Calculated properties

Formula & System & Theory & Remark & Result \\
\hline
In-Ga-Zn oxide (amorphous, 2:2:1 metal atomic ratio) & O atom (neighbours Ga at 1.82 Å (which has 4 O), Zn at 2.04 Å (5 O), In at 2.20 Å (6 O)), defect-free, melt-quenched sample 1, broadened by 1 eV, energy scale aligned to the experimental peak of ZnO & r2SCAN with a full core hole & not checked against measurements; a learned potential made the glass & X-ray absorption cross-section σ at O K-edge peak 1 of 2 1.18 Mb; O K-edge XAS intensity at the top of peak 2 of 2 (as a cross section) 0.93 Mb \\
fcc Ir(111)/F (6.9 atoms/nm²)/fcc Ir(111) interface & stacking from bottom to top, close-packed rows parallel, leads aligned & DFT (PBEsol) & the same calculation in r2SCAN missed its lab check; an idealized interface; a lower structure may exist & smallest work of separation among the possible fracture planes 2.58 J/m^2 \\
zero-bias junction of FE Hf$_{0.5}$Zr$_{0.5}$O$_{2}$(001) (Pca2_1) with V-terminated VN(111) on both sides & t$_{FE}$ = 8 cation layers, ordered cations, B1-VN strained to the FE lattice, abrupt monodomain model, P vs. cubic fluorite & RPBE on r2SCAN+rVV10 geometries & the same calculation in r2SCAN+rVV10 missed its lab check; includes any change in the interface's bonding & change in electron Schottky barrier height on polarization reversal (P away from minus toward the electrode) -0.32 eV \\
H at an interstitial site in low-density amorphous InGaZnO$_{4}$, ρ = 4.75 g cm⁻³ & 168-atom supercell, sample 2 & HSE06 (relaxed in HSE06) & a learned potential made the glass; the activation energy is too high, to judge by measurements & long-range E$_{m}$ from the lowest-energy site in the +1 charge state 1.76 eV \\